Computed values

Calculations on a neutral As vacancy (next to 1 B) in Al3B2As5 (space group Cm) (30-atom cell) with DFT-LDA (remark: doubtful) yield a net spin magnetic moment per cell of 0.325 μB and a largest local magnetic moment (spin contribution) of 0.027 μB.
With HISS, we obtain for a Si dopant on a C site (next to 2 Cr, 3 Ta and 1 Ti) in triclinic Ti2CrTa3C6 (space group P-1) (1/12 substitution) a net spin magnetic moment per cell of 2.069 μB and a largest local magnetic moment (spin contribution) of 1.528 μB.
Calculations on a neutral Ta vacancy in TaPO5 (space group P4/nmm) (28-atom cell) with r2SCAN-L yield a net spin magnetic moment per cell of 5 μB.
With r²SCAN, we obtain for N substituting for O (next to 3 Nb) in TaNbO5 (space group P21/m) (5% N) a net spin magnetic moment per cell of 1 μB and a largest local magnetic moment (spin contribution) of 0.558 μB.
With LAK, we obtain for Ir substituting for Si (site 1 of 2) in SiO2 (space group Ibam) (16.7% Ir) a net spin magnetic moment per cell of 1 μB and a largest local magnetic moment (spin contribution) of 0.652 μB.
With PBEsol+D3(BJ), we obtain for In substituting for Ge in Ba3GeO5 (space group P-43m) (1 in 4) a net spin magnetic moment per cell of 0.999 μB and a largest local magnetic moment (spin contribution) of 0.191 μB.
With GGA-PBEsol, we obtain for a Hg dopant on an Al site (next to 2 As and 2 P) in monoclinic Ga4Al3P3As4 (space group Cm) (1/6 substitution) (remark: doubtful) a net spin magnetic moment per cell of 0.254 μB and a largest local magnetic moment (spin contribution) of 0.026 μB.
Calculations on a neutral vacancy on the O sublattice (site 2 of 2) in rhombohedral Y2MnSnO6 (space group R3) (simulation box of 40 atoms) with MS0 yield a net spin magnetic moment per cell of 20 μB and a largest local magnetic moment (spin contribution) of 4.527 μB.
Calculations on monoclinic Mg2Ac4Ni2O11N (space group Pm) (distant dopant pair) with GGA-PBEsol yield a net spin magnetic moment per cell of 2 μB and a largest local magnetic moment (spin contribution) of 0.522 μB.
Calculations on a Ru dopant on a Rh site in cubic KSrRhH6 (space group F-43m) (1/8 substitution) with GGA-PBEsol yield a net spin magnetic moment per cell of 1 μB and a largest local magnetic moment (spin contribution) of 0.566 μB.
Calculations on V substituting for Ti (site 1 of 3) in Ti5Pt5Ge2Si3 (space group Imm2) (1 in 10) with GGA-PBEsol yield a net spin magnetic moment per cell of 1 μB and a largest local magnetic moment (spin contribution) of 0.874 μB.
With r2SCAN+rVV10, we obtain for an As dopant on a S site in monoclinic BaCoSO (space group P21/m) (1/8 substitution) a net spin magnetic moment per cell of 1 μB and a largest local magnetic moment (spin contribution) of 2.366 μB.
Calculations on a Sb dopant on a Hg site (site 2 of 2) in trigonal MgHgZnS3 (space group P3m1) (1/6 substitution) with GGA-PBEsol (remark: doubtful: the moment doesn't fit the electron count, so bands are partly filled on this k-mesh) yield a net spin magnetic moment per cell of 0.765 μB and a largest local magnetic moment (spin contribution) of 0.059 μB.
Calculations on a Te dopant on a Cl site in rhombohedral Cs2TlTiCl6 (space group R-3) (1/18 substitution) with r2SCAN+D3(BJ) yield a net spin magnetic moment per cell of 2 μB and a largest local magnetic moment (spin contribution) of 0.869 μB.
Calculations on an As dopant on a Te site (site 1 of 3) in triclinic Ga8Te3Se4S (space group P1) (1/6 substitution) with PBE0 (remark: doubtful) yield a net spin magnetic moment per cell of 0.500 μB and a largest local magnetic moment (spin contribution) of 0.121 μB.
With GGA-PBEsol, we obtain for a Se dopant on a N site (site 3 of 3) in monoclinic Y2C3N6 (space group C2/m) (1/18 substitution) a net spin magnetic moment per cell of 1 μB and a largest local magnetic moment (spin contribution) of 0.117 μB.
Calculations on a neutral vacancy on the Cr sublattice in monoclinic CrTe2I (space group C2/m) (simulation box of 24 atoms) with rVV10 (remark: doubtful: the moment doesn't fit the electron count, so bands are partly filled on this k-mesh) yield a net spin magnetic moment per cell of 12.15 μB and a largest local magnetic moment (spin contribution) of 3.059 μB.
Calculations on a neutral vacancy on the K sublattice (site 2 of 2) in rhombohedral K2ScTlBr6 (space group R3) (simulation box of 30 atoms) with r²SCAN yield a net spin magnetic moment per cell of 1 μB and a largest local magnetic moment (spin contribution) of 0.231 μB.
With r²SCAN, we obtain for Na substituting for Sr in Sr2OsH6 (space group Fm-3m) (1 in 8) a net spin magnetic moment per cell of 1 μB and a largest local magnetic moment (spin contribution) of 0.121 μB.
Calculations on a neutral In vacancy (site 1 of 2) in In2GaN3 (space group R3) (24-atom cell) with r²SCAN yield a net spin magnetic moment per cell of 3 μB and a largest local magnetic moment (spin contribution) of 0.612 μB.
Calculations on Cu substituting for Cd (site 2 of 6) in Cd8S7Se (space group Pmm2) (1 in 16) with GGA-PBEsol (remark: doubtful: the moment doesn't fit the electron count, so bands are partly filled on this k-mesh) yield a net spin magnetic moment per cell of 0.634 μB and a largest local magnetic moment (spin contribution) of 0.213 μB.
Calculations on a neutral Cd-on-Te antisite (site 3 of 3) in CdHgSTe (space group P3m1) (36-atom cell) with GGA-PBEsol yield a net spin magnetic moment per cell of 0.091 μB and a largest local magnetic moment (spin contribution) of 0.014 μB.
Calculations on Nb substituting for Cu in stannite Cu2HgSiTe4 (space group I-42m) (1 in 8) with r²SCAN (remark: doubtful: the moment doesn't fit the electron count, so bands are partly filled on this k-mesh) yield a net spin magnetic moment per cell of 0.537 μB and a largest local magnetic moment (spin contribution) of 0.673 μB.
With r2SCAN+rVV10, we obtain for a neutral Ag antisite on the vanadium site in tetragonal AgCu2VSe4 (space group P-42m) (simulation box of 32 atoms) (remark: doubtful: the moment doesn't fit the electron count, so bands are partly filled on this k-mesh) a net spin magnetic moment per cell of 3.608 μB and a largest local magnetic moment (spin contribution) of 0.315 μB.